DFT results

Crystal  Symmetry  System  Theory  Result
As2SO6  C2/c  -  PBEsol  lowest optical phonon frequency at Γ (imaginary shown as negative) 58.57 cm-1; ⟨ε_∞⟩ 3.595; static refractive index n(0) averaged over directions 1.896
epsilon-NiIn  -  -  HSEsol  lowest optical phonon frequency at Γ (imaginary shown as negative) 76.21 cm-1
GaO  Imm2, No. 44  under uniaxial strain of +1% in the [010] direction  PBEsol  lowest optical phonon frequency at Γ (imaginary shown as negative) 130.6 cm-1; ⟨ε_∞⟩ 4.587; static refractive index n(0) averaged over directions 2.142
InGa3Sb4  R3m  -  PBEsol  lowest optical phonon frequency at Γ (imaginary shown as negative) 30.34 cm-1
SrIrZn2  R3m, No. 160  biaxial ε_∥ = -3%, (0001) plane  PBEsol  lowest optical phonon frequency at Γ (imaginary shown as negative) 55.88 cm-1
InSb  P4/nmm  on the lattice of InBi  rVV10  lowest optical phonon frequency at Γ (imaginary shown as negative) 42.19 cm-1
Mg2PtCu  Fm-3m, No. 225  -  EAM (force field)  lowest optical phonon frequency at Γ (imaginary shown as negative) 127.9 cm-1
YFe2Ga2C  P4/mmm, No. 123  biaxial ε_∥ = -3%, (001) plane  PET-OMat-S (machine-learned potential)  lowest optical phonon frequency at Γ (imaginary shown as negative) 134.2 cm-1